DFT results

L12 PtCu3, (111)-oriented surface, slab thickness = 4.3 Å by DFT (PBE) -> average nearest-neighbor distance 2.578 Å, slab thickness d between the centres of the outermost atoms 2.174 Å, shortest interatomic distance 2.571 Å
lithium metasilicate (Li2SiO3) (Cmc2_1), (110)-oriented surface, slab thickness = 9.2 Å by PBE+D3(BJ) -> electron affinity χ 2.41 eV